Within r²SCAN, the 19 O atoms (those within 4 Å of the defect) at an O vacancy with one H 2.7 Å away (charge -1; as H on metal; the missing O was bonded to 1 In and 2 Zn; the metals nearest to the vacant site are Zn at 1.2 Å, Zn at 1.8 Å, In at 2.3 Å, Ga at 2.9 Å and Ga at 2.9 Å) in amorphous InGaZnO4 (a-InGaZnO4) (remark: not checked against measurements; a learned potential made the glass; metals trap two of the electrons, and in HSE06 such forms are almost never as stable as charge +1; without the cell's charged background, about 0.2 eV higher per unit of positive charge) is found to have a mean initial-state O 1s binding-energy shift (relative to the same atoms without the defect) of -0.07 eV. Vacancy-assisted Pd migration in Ti2CN (I4_1/amd) (alloy with ordered site occupancy, diffusing atom at a Ti lattice site, forming a pair with a missing Ti atom) was studied in r²SCAN, where its Bader charge of Pd (in the lowest state) equals 0.43 e, its magnetic moment of Pd (in the lowest state) equals 0 μB, its relaxation volume (in the lowest state) equals 1.4 Å³, its shortest Pd-C distance (in the lowest state) equals 2.08 Å and its shortest Pd-N distance (in the lowest state) equals 2.33 Å. The Y–O complex (Y_Al–O_i) in corundum (aluminum(III) oxide) (charge state 0) was studied in r²SCAN, where its Bader charge of O (one atom 3.4 Å from the defect's centre) equals -1.67 e, its Bader charge of Al (one atom 3.7 Å from the defect's centre) equals 2.51 e, its Bader charge of O (one atom 3.7 Å from the defect's centre) equals -1.65 e and its Bader charge of O (one atom 3.9 Å from the defect's centre) equals -1.66 e. Within LAK on r2SCAN geometries, an O atom (bonded to 2 Ga and 1 Zn; 2.26 Å from the defect) at interstitial H (charge +1; as a hydroxyl; nearest metals Ga at 2.4 Å, Ga at 2.6 Å, In at 2.6 Å, Zn at 2.8 Å and In at 3.3 Å) in amorphous indium gallium zinc oxide with an atomic ratio of In:Ga:Zn = 1:4:1 (remark: such values missed their lab check; a learned potential made the glass; includes a lasting rearrangement of the glass) is found to have a quadrupole coupling C_Q of ¹⁷O of 3.38 MHz. the clean (111) surface of Cu2O following HCl adsorption to a coverage of 9.7 molecules/nm² (1.24 nm² surface cell) was studied in r2SCAN+rVV10 (remark: a rebuilt layer, which a real surface needn't reach; from a provisional projection), where its mean Cl-Cu ICOHP (added Cl bonded to 2 Cu) equals -2.17 eV and its mean Cl-Cu bond order ICOBI (added Cl bonded to 2 Cu) equals 0.33. A C atom (in C6MoO5; bonded to Mo, and to 2 Si and 2 Ti of the surface) of reacted Mo(CO)6 (split into C6MoO5 (on Si and Ti) and O (on Si and Ti)) on clean (001)-oriented C54 TiSi2 surface (adsorbate coverage of 0.64 per nm²) was studied in r2SCAN+rVV10 (remark: the thin slab distorts; the surface is metastable, as it has a lower form; other products may be lower), where its bond length C-Mo equals 2.28 Å, its shortest bond length C-Si (to the surface) equals 1.82 Å, its longest bond length C-Si (to the surface) equals 1.83 Å, its shortest bond length C-Ti (to the surface) equals 2.23 Å, its longest bond length C-Ti (to the surface) equals 2.51 Å and its height above the adsorbate-free surface's top heavy atom equals 0.8 Å. Within HSE06 on r2SCAN geometries, a Ga atom (bonded to 5 O; 2.96 Å from the defect) at interstitial H (charge -1; as a hydroxyl; nearest metals Ga at 2.4 Å, Ga at 2.6 Å, In at 2.7 Å, Ga at 2.9 Å and In at 2.9 Å) in a-InGaO (In:Ga = 1:2) (remark: such values missed their lab check; a learned potential made the glass; metals trap two of the electrons, and in HSE06 such forms are almost never as stable as charge +1; includes a lasting rearrangement of the glass) is found to have a quadrupole coupling C_Q of ⁷¹Ga of 15.7 MHz. Interstitial Fe (Fe_i) in ordered Mg0.25Zn0.75Se (P-43m) (atomically ordered alloy) was studied in r2SCAN with HSE06 band edges (remark: a lower state may be missing; a further charge may be stable; a charge may not be stable), where its highest stable charge equals 3 e. An O atom (neighbours In at 2.08 Å (which has 5 O), In at 2.17 Å (6 O), In at 2.20 Å (6 O), In at 2.58 Å (6 O)) in amorphous In2O3 (a-In2O3) (non-defective cell, melt-quench realization 5, spectrum broadened by 1 eV, photon energies calibrated using the experimental ZnO peak) was studied in r2SCAN with half a core hole (remark: not checked against measurements; a learned potential made the glass), where its peak cross-section of the O K-edge absorption (1st of 2 peaks) equals 1.16 Mb and its peak cross-section of the O K-edge absorption (2nd of 2 peaks) equals 1.00 Mb. Within r2SCAN+rVV10, the reaction N-H* + Ni(acac)2 → N-Ni(acac)* + Hacac (first ligand exchange) on β-Si3N4(0001) with mixed NH2 (6.0 per nm²) and NH (6.0 per nm²) termination (1.50 nm² surface cell) (remark: not checked against measurements) is found to have an adsorption energy before reaction (negative if bound) of -1.29 eV, a reaction energy (from the separated reactants to the separated products) of 1.04 eV, a reaction energy (from the separated reactants to the separated products, at the best site found) of -0.01 eV, a reaction energy (from the separated reactants to the adsorbed products, before desorption) of 0.14 eV and a desorption energy of the gaseous product of 0.89 eV. Within r2SCAN+rVV10//rev-vdW-DF2, the loss of one Cl atom from adsorbed MoOCl4 to the Mo(321) surface, leaving MoOCl3* and Cl*, at a CH3 precoverage of 7.2 per nm² (surface cell area 1.11 nm²) (remark: the same calculation in rev-vdW-DF2 missed its lab check on clean surfaces' barriers; the saddle has no imaginary mode on a rigid slab; the layer rearranges into a higher form than its reference, and a lower one may exist; the search may have missed a lower arrangement of the layer; any barrier to entering the layer is left out) is found to have an energy of the transition state relative to the gas-phase reactant of -3.50 eV. CH3CH2O adsorbed on Ru(0001) precovered with 5.9 Cl per nm² (1.02 nm² cell) was studied in rev-vdW-DF2, where its shortest bond from adsorbate O to surface Ru equals 2.09 Å, its C-H bond length within the adsorbate equals 1.10 Å, its C-C bond length within the adsorbate equals 1.51 Å and its C-O bond length within the adsorbate equals 1.45 Å.